Fe6CoGe [C2/m] / HISS / theoretical band-gap energy: 0.0 eV
Ga3Al2Sb5 [C2] / HISS / theoretical smallest valence-to-conduction band gap at the same k-point: 1.784 eV; vs measured: Al0.4Ga0.6Sb (alloy, F-43m): band gap = 1.16 eV (300 K, cast ingot, p-type 8.6e17 to 2.8e18 cm-3, optical)
CaYAgCu [F-43m], Pb-on-Ag substitution, 1 of 8 replaced / SG4 (remark: doubtful) / substitution energy: -0.7 eV
rutile molybdenum(IV) oxide (101), 10.4-Å-thick slab / vdW-DF2 (remark: doubtful: it includes the strain energy of another functional's geometry) / surface formation energy: 1.5 J/m²